Within r2SCAN on HSE06 geometries, a C–Li defect pair (C$_\text{O}$–Li$_\text{i}$) in alpha-quartz SiO$_2$ (charge 0, spin 1/2, about C1 symmetry, nucleus: Li with 4 O at 1.74 to 2.16 Å, part of the defect, 4.69 Å from the atom with the most spin) is found to have an a$_{iso}$(⁷Li) of -0.07 MHz, an anisotropic ⁷Li hyperfine constant b (A∥ = a + 2b) of 0.26 MHz, an e²qQ/h for ⁷Li of 0.28 MHz and a spin density integrated over the atom's Voronoi cell of 0.000 electrons.

Be on Ga's site next to Li on Ga's site in beta-Ga2O3 [C2/m] (charge -2, spin 1/2, on the Ga site with 4 O at a mean 1.84 Å and the Ga site with 6 O at a mean 2.00 Å, about C1 symmetry, nucleus: Li with 6 O at 1.97 to 2.29 Å, part of the defect, 2.26 Å from the atom with the most spin) was studied in r2SCAN on HSE06 geometries, where its a$_{iso}$(⁷Li) equals -1.61 MHz, its anisotropic ⁷Li hyperfine constant b (A∥ = a + 2b) equals 1.77 MHz, its e²qQ/h for ⁷Li equals -0.09 MHz and its spin density integrated over the atom's Voronoi cell equals -0.004 electrons.

A Li–H defect pair (Li$_\text{Al}$–H$_\text{i}$) in AlN (charge 0, spin 1/2, about Cs symmetry, nucleus: Li with 1 H at 1.83 Å, 4 N at 1.88 to 2.26 Å and 3 Al at 2.50 to 2.62 Å, part of the defect, 2.1 Å from the atom with the most spin) was studied in DFT-HSE06, where its a$_{iso}$(⁷Li) equals 1.39 MHz, its anisotropic ⁷Li hyperfine constant b (A∥ = a + 2b) equals 4.15 MHz, its e²qQ/h for ⁷Li equals 0.44 MHz, its asymmetry parameter η equals 0.78, its spin density integrated over the atom's Voronoi cell equals 0.037 electrons and its integrated p spin density inside the atomic PAW sphere equals 0.005 electrons.

Within DFT-HSE06, a Li–W defect pair (Li$_\text{Zn}$–W$_\text{In}$) in InGaZnO$_4$ [No. 10] (Ga and Zn ordered in rows, charge +1, spin 1/2, on the In site with 6 O at a mean 2.19 Å, about C1 symmetry, nucleus: Li with 5 O at 1.93 to 2.23 Å, part of the defect, 3.62 Å from the atom with the most spin) (remark: sensitive to the k-mesh) is found to have an a$_{iso}$(⁷Li) of -0.03 MHz, an anisotropic ⁷Li hyperfine constant b (A∥ = a + 2b) of 0.55 MHz, an e²qQ/h for ⁷Li of -0.13 MHz and a spin density integrated over the atom's Voronoi cell of 0.000 electrons.